Calculated properties

At the r2SCAN-D4//ωB97X-D3(BJ) level, the vapor-phase conversion of ZrCl$_{4}$ and CH$_{3}$ into ZrCl$_{3}$ and CH$_{3}$Cl by an abstraction mechanism (remark: the same calculation in ωB97M-V missed its lab check on activation energies; the saddle lies below the separated products) shows an activation enthalpy at 298 K (from separated reactants, doublet path) of 81.9 kJ/mol.
According to ωB97M-V//ωB97X-D3(BJ), the exchange reaction MoO$_{2}$F$_{2}$(g) + Si$_{2}$H$_{6}$(g) → MoH(O)$_{2}$F(g) + SiH$_{3}$SiH$_{2}$F(g) (remark: not checked against measurements) has an activation enthalpy at 298 K (from separated reactants, singlet path) of 68.0 kJ/mol.
According to ωB97M-V//PBE0-D3(BJ), the gas-phase reaction AsF3 + H2O → AsF2(OH) + HF (remark: not checked against measurements; the barrier from the reactants' complex may be much higher) has an activation enthalpy at 298 K (one step, from separated reactants) of 71.3 kJ/mol, a Gibbs energy of activation at 298 K and 1 bar (one step, from separated reactants) of 114 kJ/mol, a Gibbs energy of activation at 500 K and 1 bar (one step, from separated reactants) of 144 kJ/mol and a Gibbs energy of activation at 700 K and 1 bar (one step, from separated reactants) of 173 kJ/mol.
According to ωB97M(2)//PBE0-D3(BJ), the gas-phase reaction ZnH(SMe) → Zn + MeSH (remark: not checked against measurements) has an activation enthalpy at 298 K (one step) of 269.2 kJ/mol.
At the ωB97M-V//PBE0-D3(BJ) level, the gas-phase reaction SnH3(iPr) → SnH4 + propene (remark: not checked against measurements) shows an activation enthalpy at 298 K (one step) of 344.9 kJ/mol, a Gibbs energy of activation at 298 K and 1 bar (one step) of 345 kJ/mol, a Gibbs energy of activation at 500 K and 1 bar (one step) of 344 kJ/mol and a Gibbs energy of activation at 700 K and 1 bar (one step) of 344 kJ/mol.
According to r2SCAN-D4//ωB97X-D3(BJ), the addition WOCl$_{4}$(g) + NH$_{3}$(g) → W(NH$_{2}$)(OH)Cl$_{4}$(g) (remark: not checked against measurements) has an activation enthalpy at 298 K (from separated reactants, singlet path) of 107.1 kJ/mol.
According to PBE0-D3(BJ)//ωB97X-D3(BJ), the gas-phase formation of SiH$_{2}$ClI and HCl from SiH$_{2}$Cl$_{2}$ and HI by protonolysis (remark: the same calculation in ωB97M-V missed its lab check on activation energies) has an activation enthalpy at 298 K (from separated reactants, singlet path) of 132.8 kJ/mol.
According to PBE0-D3(BJ), the gas-phase reaction GeMe3(NHMe) → GeHMe3 + HN=CH2 (remark: not checked against measurements) has an activation enthalpy at 298 K (one step) of 306.9 kJ/mol and an activation entropy at 298 K and 1 bar (one step) of -18 J/(mol K).
According to ωB97M-V//PBE0-D3(BJ), the gas-phase reaction Nb(OiPr)5 + NH3 → Nb(NH2)(OiPr)4 + iPrOH (remark: not checked against measurements; the saddle lies below the separated products; the barrier from the reactants' complex may be much higher) has an activation enthalpy at 298 K (one step, from separated reactants) of 12.5 kJ/mol, a Gibbs energy of activation at 298 K and 1 bar (one step, from separated reactants) of 67 kJ/mol, a Gibbs energy of activation at 500 K and 1 bar (one step, from separated reactants) of 103 kJ/mol and a Gibbs energy of activation at 700 K and 1 bar (one step, from separated reactants) of 138 kJ/mol.
At the r2SCAN-D4//PBE0-D3(BJ) level, the gas-phase reaction SiH2(NMe2)2 + NH3 → SiH2(NH2)(NMe2) + HNMe2 (remark: not checked against measurements; the barrier from the reactants' complex may be much higher) shows an activation enthalpy at 298 K (one step, from separated reactants) of 90.6 kJ/mol.
At the ωB97M-V//PBE0-D3(BJ) level, the gas-phase reaction Zr(NMe2)3(OtBu) → Zr(NMe2)3(OH) + Me2C=CH2 (remark: not checked against measurements) shows an activation enthalpy at 298 K (one step) of 257.5 kJ/mol, a Gibbs energy of activation at 298 K and 1 bar (one step) of 256 kJ/mol, a Gibbs energy of activation at 500 K and 1 bar (one step) of 254 kJ/mol and a Gibbs energy of activation at 700 K and 1 bar (one step) of 252 kJ/mol.
According to ωB97M-V//PBE0-D3(BJ), the gas-phase reaction CoCp(chd) + NH3 → Co(NH2)(chd) + CpH (chd: 1,3-cyclohexadiene) (remark: not checked against measurements; spin-contaminated; the products need a change of spin; the barrier from the reactants' complex may be much higher) has an activation enthalpy at 298 K (one step, from separated reactants) of 194.7 kJ/mol, a Gibbs energy of activation at 298 K and 1 bar (one step, from separated reactants) of 237 kJ/mol, a Gibbs energy of activation at 500 K and 1 bar (one step, from separated reactants) of 267 kJ/mol and a Gibbs energy of activation at 700 K and 1 bar (one step, from separated reactants) of 297 kJ/mol.